Compound; Symmetry; Method; Compression modulus [GPa]
C4H9Br2NO2Pb2; P-1; r2SCAN+rVV10; 17